First-principles data

| formula | symmetry | system | functional | remark | result |
|---|---|---|---|---|---|
| thermal ALD of RuSi on Ru/Si-terminated CsCl-type RuSi(110) from [RuCl2(CO)3]2, then Si2H6 | - | doses: 10 Pa for 2 s then 100 Pa for 10 s, with 5 s purges | a mean-field microkinetic model on r²SCAN+rVV10//rev-vdW-DF2 (worse than guessing on published processes) | this model missed its lab check; growth from the precursor alone may be false; the model has no sink for the precursor's carbon, so any that stays limits growth; some by-products' volatility is assumed; self-limited growth, off the film's composition | net growth per cycle of ruthenium at a deposition temperature of 200 °C 13 atoms/nm²; net growth per cycle of silicon at a deposition temperature of 200 °C 19 atoms/nm² |
| La3MgBi5 | P63/mcm | r2SCAN structure | LAK + Boltzmann transport with a constant relaxation time | the same calculation in r2SCAN missed its lab check on Hall coefficients for a constant mean free path; without dispersion, so weakly bound layers or chains may lie too far apart; a component's sign depends on the scattering that is assumed | ordinary low-field Hall coefficient RH for B ∥ a at 295 K (negative for electrons) 1.54 ×10⁻¹⁰ m³/C; ordinary weak-field Hall coefficient at 295 K with the field along the c axis (negative for electron-like carriers) 28.5 ×10⁻¹⁰ m³/C; ordinary RH at 295 K (low-field limit, directional average, negative if electron-like) 10.5 ×10⁻¹⁰ m³/C |
| Zr–Tc pair (neutral atoms, isolated) | - | lowest-energy electronic solution found, vs. two non-interacting atoms | scalar-relativistic CCSD(T) | not checked against measurements | interaction energy at a separation of 1.1 Å 106.9 eV; interaction energy at a separation of 1.2 Å 62.41 eV; interaction energy at a separation of 1.3 Å 35.08 eV; interaction energy at a separation of 1.4 Å 18.25 eV |
| clean amorphous InGaZnO4 surface | - | etch step CH3F(g) → CH3 (on 1 O) + F (on 1 In and 1 Zn) (CH3F breaking its C-F bond), 1.16 nm² surface cell | HSE06-D3(BJ)//r²SCAN+rVV10 | not checked against measurements; one patch of a glass that a learned potential made | initial-state adsorption energy E_ads (negative values indicate binding) -0.75 eV; ΔE_rxn (separated reactants → product) -0.40 eV |
| H_i near the interfaces of the Hf0.5Zr0.5O2/SiO2/Si(001) stack | - | 1.0 Å into the Si from interface 1, the upper (001) face of Si against SiO2, bonded to 2 Si at charge +1, bonded to 1 Si at charge -1, Fermi level at the VBM of Si, against H2 molecules | HSE06 | one site in one model; a lower state of another sort isn't counted; not checked against measurements | defect formation energy in charge state 0 1.61 eV |
| gas-phase reaction AlEtCl2 → AlCl2 + Et | - | - | a collision-limit estimate on r²SCAN-D4//PBE0-D3(BJ) | not checked against measurements | log10 k∞ (s⁻¹), upper bound, 200 °C -13.4; log10 k∞ (s⁻¹), upper bound, 300 °C -7.7; log10 k∞ (s⁻¹), upper bound, 400 °C -3.7 |
| c-C(CHCH3)CHCHCHCH on CoAl(110) with mixed Al/Co termination | - | - | rev-vdW-DF2 | this method missed its lab check on binding energies | free energy of adsorption with harmonic vibrational contributions at 200 °C and 10 Pa -0.99 eV; free energy of adsorption with harmonic vibrational contributions at 300 °C and 10 Pa -0.69 eV; free energy of adsorption with harmonic vibrational contributions at 400 °C and 10 Pa -0.40 eV |
| amorphous Ga2O3 | - | O atom (of a hydroxyl; neighbours Ga at 1.92 Å (which has 4 O), Ga at 1.93 Å (5 O); H at 0.968 Å; 0.97 Å from the defect) at interstitial H (charge +1; as a hydroxyl; nearest metals Ga at 2.5 Å, Ga at 2.6 Å, Ga at 2.9 Å, Ga at 3.0 Å and Ga at 3.3 Å) | LAK with a full core hole on r²SCAN geometries | such values missed their lab check; a learned potential made the glass | O K-edge NEXAFS onset shift referenced to the same atom without the defect 1.84 eV; shift in the center of gravity of the O K-edge absorption relative to the same atom without the defect 0.77 eV |
| reaction SiFCl2Br(g) + e⁻ → SiFClBr⁺(g) + Cl⁻(g) + e⁻ | - | - | B2GP-PLYP-D3(BJ)//ωB97X-D3(BJ) | not checked against measurements | thermochemical threshold Eth(0 K) 9.15 eV |
| F–Au pair (neutral atoms, isolated) | - | lowest-energy electronic solution found, vs. two non-interacting atoms | scalar-relativistic ωB97M-V | not checked against measurements | interaction energy at a separation of 0.6 Å 585.7 eV; interaction energy at a separation of 0.7 Å 334.2 eV; interaction energy at a separation of 0.8 Å 198.3 eV; interaction energy at a separation of 0.9 Å 119.9 eV; interaction energy at a separation of 1 Å 72.31 eV; interaction energy at a separation of 1.1 Å 42.58 eV |
| gas-phase dissociative ionization e⁻ + ZnCl(StBu) → ZnCl⁺ + StBu + 2 e⁻ | - | - | r²SCAN-D4//ωB97X-D3(BJ) | not checked against measurements | thermochemical threshold Eth(0 K) 12.47 eV |
| gaseous AsBr | - | name: arsenic monobromide | ωB97M-V//ωB97X-D3(BJ) | - | As 4p character of the orbital vacated on vertical ionization 80 %; Br 4p character of the orbital vacated on vertical ionization 19 %; root-mean-square orbital radius r_rms of the electron removed by vertical ionization 1.7 Å |